Simulation summary

compound, space group, case, method, remark, bulk modulus K [GPa]
orthorhombic LaWO4, Cmmm, -, r²SCAN, -, 174
tetragonal MoCoPt6, P4/mmm, -, MACE-MPA-0 (machine-learned potential), not the ground state, 259
tetragonal Ca2Ir4ZnGa3, P-4m2, -, PET-OMAD-S (machine-learned potential), -, 128
monoclinic CaSO3, P21/c, -, MACE-MPA-0 (machine-learned potential), -, 64
TaNbW6, P4/mmm, -, PET-MAD-S 1.6 (machine-learned potential), -, 207
triclinic Lu3In3Se2S4, P1, -, PBEsol, -, 32
trigonal PoBiBr, P3m1, -, vdW-DF-cx, -, 33
tetragonal Mn2CoNi9, P4/mmm, -, MEAM (force field), -, 182
Ba3PdO4, R-3c, -, PET-OMat-S (machine-learned potential), -, 67
MnCu7, I4/mmm, -, MACE-MPA-0 (machine-learned potential), -, 132
rhombohedral TiScBr6, R-3, -, PET-OMat-S (machine-learned potential), -, 20
cubic AgPd2Zn, Fm-3m, initially in the Fm-3m phase, HSE06, -, 134
YCoIn, C2/m, -, PET-OMat-S (machine-learned potential), -, 73
monoclinic HfAu4Cd, C2/m, -, PBEsol, -, 145
rhombohedral Sc2AsSb, R-3m, -, SevenNet-l3i5 (machine-learned potential), -, 72
Hf2NiRh, P4/mmm, -, PET-OMat-S (machine-learned potential), -, 159
HfTiPd4, Pmma, -, PET-OMat-S (machine-learned potential), doubtful: it relaxed to a cell whose proportions differ from the given one's by over 8%, 157
tetragonal CsNa2SbSe4, I-42m, -, PET-OMat-S (machine-learned potential), -, 16
tetragonal Tl2VSCl5, I4mm, -, PET-MAD-S 1.6 (machine-learned potential), -, 22
tetragonal WFe2Pt, I-4m2, -, PBEsol, -, 270
Sr2PbSb2, Cmc21, -, r²SCAN, -, 32
KBa2O6Br, R-3, -, PBEsol, -, 79
tetragonal FeMoO4Cl, P4/nmm, -, rVV10, -, 37
MnFe2SiGe, Pm, -, PET-OMat-S (machine-learned potential), -, 140